Compound; Symmetry; System; Theory; Remark; Surface energy [J/m2]
AgW; Cmme, #67; (0 1 0) facet, 8.9 Å slab; r²SCAN; -; 1.87
Hf2N2Zr; R3m, #160; (11-20) facet, 6.4 Å slab; HSE06; doubtful: it includes the strain energy of another functional's geometry; 2.37